Calculated properties

compound	system	theory	remark	result
the aqueous cleavage of the Si-N bond of Si(OH)3-N(SiH3)2 (a cluster model of silicon nitride) by acid hydrolysis with H3O⁺	3 further explicit waters, etchant at 1 mol/L, associative path	ωB97M-V/C-PCM//B3LYP-D4	this method missed its lab check; ωB97M-V's Si-N barriers are far below those from measured etch rates	Δ‡G at 25 °C (greatest increase from the reactants or any preceding local minimum) 56.0 kJ mol⁻¹; log10 of the pseudo-first-order Eyring rate constant per bond in s⁻¹ at 25 °C and 1 mol/L etchant 3.0
cleavage of the Hf–O bond by aqueous HF2⁻ in the Hf(OH)3-OHf(OH)3 cluster model of HfO2	no further explicit waters, etchant at 1 mol/L, a path on which the metal first binds the new group	ωB97M-V/SMD//B3LYP-D4	this method missed its lab check; the metal has fewer neighbors than in many solids, so may react far more easily than its film; the metal may hold too few waters; with so few waters the separated reactants lie too high, so the etchant seems too reactive; ωB97M-V's barriers on metals are below measured ones; forms with a further bridge, which can be much lower, were left out	Δ‡G at 25 °C (greatest increase from the reactants or any preceding local minimum) 67.9 kJ mol⁻¹; log10 of the pseudo-first-order Eyring rate constant per bond in s⁻¹ at 25 °C and 1 mol/L etchant 0.9
acid hydrolysis of the In–As bond in the InAs cluster model InCl2(H2O)-AsH2 by aqueous H3O⁺	3 further explicit waters, etchant at 1 mol/L, hydrolysis	ωB97M-V/SMD//B3LYP-D4	this method missed its lab check; the metal has fewer neighbors than in many solids, so may react far more easily than its film; the metal may hold too few waters; ωB97M-V's barriers on metals are below measured ones	Δ‡G at 25 °C (greatest increase from the reactants or any preceding local minimum) 77.5 kJ mol⁻¹; log10 of the pseudo-first-order Eyring rate constant per bond in s⁻¹ at 25 °C and 1 mol/L etchant -0.8
the aqueous cleavage of the Si-Cl bond of SiH3-Cl by HF	3 further explicit waters, etchant at 1 mol/L, associative path	ωB97M-V/SMD//B3LYP-D4	this method missed its lab check; rough, as its top isn't a saddle	Δ‡G at 25 °C (greatest increase from the reactants or any preceding local minimum) 36.1 kJ mol⁻¹; log10 of the pseudo-first-order Eyring rate constant per bond in s⁻¹ at 25 °C and 1 mol/L etchant 6.5; Eyring log(k2/M⁻¹ s⁻¹) per bond at 25 °C and infinite dilution 6.5
In(OH)2(H2O)–OIn(OH)2(H2O) + H2O (aqueous In–O cleavage, In2O3 cluster model)	3 further explicit waters, in pure water, hydrolysis	PBE0-D3(BJ)/SMD//B3LYP-D4	this method missed its lab check; the metal has fewer neighbors than in many solids, so may react far more easily than its film; the metal may hold too few waters; ωB97M-V's barriers on metals are below measured ones; forms with a further bridge, which can be much lower, were left out	Δ‡G at 25 °C (greatest increase from the reactants or any preceding local minimum) 34.3 kJ mol⁻¹; log10 of the Eyring rate constant per bond (s⁻¹) in pure water at 25 °C 6.8
aqueous cleavage of the Si-O bond of SiF3-OSO2OH (a cluster model of SiO2 in sulfuric acid) by water	3 further explicit waters, in pure water, associative path	r2SCAN-D4/SMD//B3LYP-D4	this method missed its lab check	Δ‡G at 25 °C (greatest increase from the reactants or any preceding local minimum) 15.3 kJ mol⁻¹; log10 of the Eyring rate constant per bond (s⁻¹) in pure water at 25 °C 10.1
cleavage of the Si–O bond by aqueous OH⁻ in the Si(OH)3-OSi(OH)3 cluster model of SiO2	6 further explicit waters, etchant at 1 mol/L, associative path	ωB97M-V/C-PCM//B3LYP-D4	this method missed its lab check	Δ‡G at 25 °C (greatest increase from the reactants or any preceding local minimum) 60.3 kJ mol⁻¹; log10 of the pseudo-first-order Eyring rate constant per bond in s⁻¹ at 25 °C and 1 mol/L etchant 2.2
Si–N bond cleavage by aqueous NH2O⁻ in the silicon nitride cluster model Si(OH)3-NH2	3 further explicit waters, etchant at 1 mol/L, associative path	DLPNO-CCSD(T)/CBS//B3LYP-D4 plus ωB97M-V/SMD solvation	this method missed its lab check; ωB97M-V's Si-N barriers are far below those from measured etch rates	Δ‡G at 25 °C (greatest increase from the reactants or any preceding local minimum) 44.1 kJ mol⁻¹; log10 of the pseudo-first-order Eyring rate constant per bond in s⁻¹ at 25 °C and 1 mol/L etchant 5.1
H3PO4-assisted hydrolysis of the Si–N bond in the silicon nitride cluster model Si(NH2)(OH)2-NHSiH3 in aqueous solution	3 further explicit waters, etchant at 1 mol/L, associative path	ωB97M-V/C-PCM//B3LYP-D4	this method missed its lab check; probably overstates the barrier, as another protonated group would leave first; ωB97M-V's Si-N barriers are far below those from measured etch rates	Gibbs energy of activation at 25 °C taken as the largest increase from the reactants or any preceding minimum on or off the reaction path 36.7 kJ mol⁻¹; log10 of the pseudo-first-order Eyring rate constant per bond in s⁻¹ at 25 °C and 1 mol/L etchant 6.4
aqueous cleavage of the Al-N bond of [Al(OH)3-NH2]⁻ (a cluster model of AlN in an alkali) by H2O2 (keeping its O-O bond)	3 further explicit waters, etchant at 1 mol/L, a path on which the metal first binds the new group	LC-ωPBE-D3(BJ)/SMD//B3LYP-D4	this method missed its lab check; the metal has fewer neighbors than in many solids, so may react far more easily than its film; the metal may hold too few waters; ωB97M-V's barriers on metals are below measured ones	Δ‡G at 25 °C (greatest increase from the reactants or any preceding local minimum) 42.8 kJ mol⁻¹; log10 of the pseudo-first-order Eyring rate constant per bond in s⁻¹ at 25 °C and 1 mol/L etchant 5.3
aqueous cleavage of the Hf-O bond of Hf(OH)3-OAl(OH)2(H2O) (a cluster model of doped or mixed HfO2) by H2O2 (keeping its O-O bond)	3 further explicit waters, etchant at 1 mol/L, a path on which the metal first binds the new group	PBE0-D3(BJ)/SMD//B3LYP-D4	this method missed its lab check; the metal has fewer neighbors than in many solids, so may react far more easily than its film; the metal may hold too few waters; ωB97M-V's barriers on metals are below measured ones; forms with a further bridge, which can be much lower, were left out	Δ‡G at 25 °C (greatest increase from the reactants or any preceding local minimum) 42.2 kJ mol⁻¹; log10 of the pseudo-first-order Eyring rate constant per bond in s⁻¹ at 25 °C and 1 mol/L etchant 5.4
HF-induced aluminum–oxygen bond cleavage in [Al(OH)3–OSi(OH)3]⁻ (a molecular model of aluminum silicate) in aqueous medium	3 further explicit waters, etchant at 1 mol/L, a path on which the metal first binds the new group	ωB97M-V/SMD//B3LYP-D4	this method missed its lab check; the metal has fewer neighbors than in many solids, so may react far more easily than its film; the metal may hold too few waters; ωB97M-V's barriers on metals are below measured ones; forms with a further bridge, which can be much lower, were left out	Δ‡G at 25 °C (greatest increase from the reactants or any preceding local minimum) 67.6 kJ mol⁻¹; log10 of the pseudo-first-order Eyring rate constant per bond in s⁻¹ at 25 °C and 1 mol/L etchant 0.9